[PBEsol0] trigonal Hf₄SnS₉Se [No. 156], under 6 GPa pressure: computed Eg = 1.61 eV
[TPSS] orthorhombic NbVN₂ [No. 25], +1.5% [010] uniaxial strain, lateral dimensions fixed: computed Eg = 0.00 eV